Simulation summary

[DFT-PBE] Ga3Al3NSb5 (Pmm2): volume = 26.4 Å³ per atom
[DFT-PBEsol] ordered Ge0.75Si0.25 (R3m): lowest optical phonon at the zone centre (negative if imaginary) = 64.68 cm⁻¹
[MEAM (force field)] CoPd (Pm-3m): energy relative to the P3m1 structure = -12.49 meV/atom
[SevenNet-l3i5 (machine-learned potential)] Ba3CdF8 (Pm), +2.4% uniaxial strain along [100]: volume = 17.8 Å³ per atom
[PET-OMAD-S (machine-learned potential)] GeSi2 (Imm2), -0.8% (001) biaxial strain: volume = 20.6 Å³ per atom
[GFN1-xTB (tight binding)] Al2GaP2As (Imm2): volume = 21.9 Å³ per atom
[WC] MnCr2O4 (I41md), +3% (100) biaxial strain: largest spin moment on one atom = 4.309 μB
[PBE+D3(BJ)] ordered MoSe1.5Te0.5 (P3m1), +1% (0001) biaxial strain, out-of-plane dimension fixed: hole mass (harmonic mean over directions) = 1.061 m_e, energy relative to the unstrained cell = 2.488 meV/atom, mean in-plane stress, positive in tension = 2.023 GPa